{"formula": "a free-standing (001) film of 6 cation layers cut from polar orthorhombic (Pca21) ZrO2", "case": "polar axis c, 1×2 cell, with 2 × (OH⁻ added on the positive face and H⁺ added on the negative face), doped with 1 Nb for Zr and 1 N for O per 53 Å² cell, dopants in the outermost cation layer at the polarization's positive face", "xc": "LDA on r²SCAN+rVV10 geometries", "remark": "the same calculation in r2SCAN+rVV10 missed its lab check; includes a lasting rearrangement of the host", "Nb segregation energy relative to the central layer of the film, negative for favorable segregation [eV per Nb]": -1.095}